{"compound": "SrGaB2O6", "space_group": "R-3", "system": "+0.5% biaxial strain in the (0001) plane", "method": "DFT-r2SCAN", "frequency of the lowest Γ-point optical mode (negative values denote imaginary frequencies) [cm-1]": 126.0}
{"compound": "AgPd5Al4 intermetallic", "space_group": "P4/mmm", "method": "PET-OMat-S (machine-learned potential)", "frequency of the lowest Γ-point optical mode (negative values denote imaginary frequencies) [cm-1]": 54.32}
{"compound": "ordered CuS0.5Te0.5", "space_group": "R3m", "method": "DFT-PBEsol", "frequency of the lowest Γ-point optical mode (negative values denote imaginary frequencies) [cm-1]": 36.22}
{"compound": "WNb2Rh3", "space_group": "P4/mmm", "method": "DFT-r2SCAN", "frequency of the lowest Γ-point optical mode (negative values denote imaginary frequencies) [cm-1]": 78.34}
{"compound": "platinum gold nickel silicide (PtAuNi2Si2)", "space_group": "P3m1", "method": "DFT-PBEsol", "frequency of the lowest Γ-point optical mode (negative values denote imaginary frequencies) [cm-1]": 83.63, "300 K lattice-scattering resistivity in the basal plane [μΩ·cm]": 12.44, "c-axis electron-phonon resistivity at 300 K [μΩ·cm]": 25.70, "EPC constant λ": 0.402, "300 K electron mean free path [nm]": 9.465}
{"compound": "dicobalt carbide (Co2C)", "space_group": "Pnnm", "system": "ε_biax = -0.75% in the (001) plane", "method": "PET-OMat-S (machine-learned potential)", "frequency of the lowest Γ-point optical mode (negative values denote imaginary frequencies) [cm-1]": 131.1}
{"compound": "LaY2NC2", "space_group": "P-3m1", "method": "DFT-PBEsol", "frequency of the lowest Γ-point optical mode (negative values denote imaginary frequencies) [cm-1]": 106.7}
{"compound": "ZrNH", "space_group": "F-43m", "method": "DFT-r2SCAN", "frequency of the lowest Γ-point optical mode (negative values denote imaginary frequencies) [cm-1]": 347.4}